TlBiPa2O8 in I-4 by DFT (r2SCAN) → NN Tl–O separation 2.20 Å, NN Pa–O separation 2.21 Å, NN Bi–O separation 2.36 Å